First-principles data

When BaCaZr₂O₆ [P4/mmm] (using the BaSrZr₂O₆ cell parameters) is calculated with DFT-LDA, the theoretical VBM–CBM gap is 3.1 eV.
When TiSiO4 [Pmma] is calculated with SevenNet-l3i5 (machine-learned potential), the V/N is 21 Å³/atom.